Computed values

Q: What does HSE give for the complex formed by arsenic substituting for nitrogen and arsenic substituting for nitrogen (AsN–AsN) in Ga1 N1 (charge +1, spin 1/2, about Cs symmetry, nucleus: Ga with 3 N at 1.92 to 1.93 Å and 1 As at 2.29 Å, 2.29 Å from the atom with the most spin, mean of 2 alike) (remark: the isotropic part lacks core polarization)?
A: The A_iso(⁶⁹Ga) is -24.8 MHz and the dipolar hyperfine coupling T(⁶⁹Ga) (A∥ = A_iso + 2T) is -1.09 MHz.

Task: estimate the r²SCAN on HSE06 geometries result for Mo on Ga's site in β-Ga2O3 in C2/m (charge +1, spin 1, on the Ga site with 6 O at a mean 2.00 Å, about C1 symmetry, nucleus: Ga with 6 O at 1.92 to 2.13 Å, 3.16 Å from the atom with the most spin) (remark: the isotropic part lacks core polarization; in a test radical the isotropic part was over 25% off the all-electron value).
Answer: A_iso(⁶⁹Ga) 61.1 MHz and dipolar hyperfine coupling T(⁶⁹Ga) (A∥ = A_iso + 2T) 1.24 MHz